C₉H₁₀Cl₂CuN₂ (P-1)
functional: r2SCAN+rVV10
stiffness matrix element C24: 2.2 GPa
stiffness matrix element C25: -0.4 GPa
stiffness matrix element C26: 0.1 GPa
stiffness matrix element C34: -3.9 GPa
stiffness matrix element C35: 0.6 GPa
stiffness matrix element C36: -0.6 GPa

Na₃MoO₄Cl (P4/nmm)
functional: DFT (r2SCAN)
stiffness matrix element C11: 78.1 GPa
stiffness matrix element C12: 20.7 GPa
stiffness matrix element C13: 22.2 GPa
stiffness matrix element C33: 69.7 GPa
stiffness matrix element C44: 21.0 GPa
stiffness matrix element C66: 23.8 GPa

Fe₃NiAs₄ (Pm)
functional: DFT (r2SCAN)
stiffness matrix element C11: 206 GPa
stiffness matrix element C12: 66.2 GPa
stiffness matrix element C13: 73.2 GPa
stiffness matrix element C22: 163 GPa
stiffness matrix element C23: 45.1 GPa
stiffness matrix element C33: 177 GPa

Rh2CuSn2 (Pmma)
functional: DFT (r2SCAN)
stiffness matrix element C44: 70.7 GPa
stiffness matrix element C55: 7.8 GPa
stiffness matrix element C66: 76.1 GPa

PrRhSi₂ (Cmcm)
functional: DFT (r2SCAN)
stiffness matrix element C44: 56.8 GPa
stiffness matrix element C55: 38.4 GPa
stiffness matrix element C66: 58.0 GPa

CrP₂Se₆ (R3)
functional: r2SCAN+rVV10
stiffness matrix element C11: 66.3 GPa
stiffness matrix element C12: 26.8 GPa
stiffness matrix element C13: 6.0 GPa
stiffness matrix element C33: 26.4 GPa
stiffness matrix element C44: 6.8 GPa
stiffness matrix element C14: 0.2 GPa

TmSb (Fm-3m)
functional: r2SCAN+rVV10
stiffness matrix element C11: 172 GPa
stiffness matrix element C12: 18.7 GPa
stiffness matrix element C44: 30.9 GPa

SmFe₄Al₈ (I4/mmm)
functional: DFT (r2SCAN)
stiffness matrix element C11: 269 GPa
stiffness matrix element C12: 28.2 GPa
stiffness matrix element C13: 42.8 GPa
stiffness matrix element C33: 259 GPa
stiffness matrix element C44: 69.7 GPa
stiffness matrix element C66: 76.4 GPa